DFT results

r²SCAN+rVV10, for the best-conducting or the mean polarisation predicts that Lu4PtTe4 (P-43m) has an energy of the lowest plasmon for the best-conducting or the mean polarisation of 15.99 eV.
PBE, for the best-conducting or the mean polarisation gives Li₈OF₃ (R3̄m) (wavelength: 633, thickness: 10) an energy of the lowest plasmon for the best-conducting or the mean polarisation of 3.36 eV.